Simulation summary

Within DFT (r2SCAN), the Rh-Pd-Al compound Rh$_3$PdAl$_4$ [P4/mmm] is found to have a R(450 nm) of 39 %, a R(550 nm) of 48 %, a R(633 nm) of 54 % and a R(650 nm) of 55 %. Within DFT (r2SCAN), the scandium silver silicide Sc$_3$Ag$_4$Si$_4$ [Immm] is found to have a R(450 nm) of 49 %, a R(550 nm) of 52 %, a R(633 nm) of 52 % and a R(650 nm) of 51 %. C15 Ni$_2$Ca [Fd$\bar{3}$m] was studied in DFT (r2SCAN), where its R(450 nm) equals 43 %, its R(550 nm) equals 57 %, its R(633 nm) equals 60 % and its R(650 nm) equals 61 %. the strontium iridium boride SrIr$_4$B$_4$ [P4$_2$/n] was studied in DFT (r2SCAN), where its R(450 nm) equals 44 %, its R(550 nm) equals 46 %, its R(633 nm) equals 46 % and its R(650 nm) equals 46 %. Within DFT (r2SCAN), the Hf-Ni-Ga compound Hf$_6$NiGa$_2$ [P$\bar{6}$2m] is found to have a R(450 nm) of 51 %, a R(550 nm) of 53 %, a R(633 nm) of 51 % and a R(650 nm) of 50 %. the La-Pt-Ga compound LaPt$_2$Ga$_5$ [Immm] was studied in DFT (r2SCAN), where its R(450 nm) equals 58 %, its R(550 nm) equals 57 %, its R(633 nm) equals 58 % and its R(650 nm) equals 59 %. Within DFT (r2SCAN), the La-Ir-Ag compound La$_2$IrAg [P2$_1$/m] is found to have a R(450 nm) of 51 %, a R(550 nm) of 49 %, a R(633 nm) of 48 % and a R(650 nm) of 47 %. Within DFT (r2SCAN), the Sc-Rh-Au compound Sc$_5$Rh$_4$Au [P4/mmm] is found to have a R(450 nm) of 29 %, a R(550 nm) of 41 %, a R(633 nm) of 60 % and a R(650 nm) of 62 %.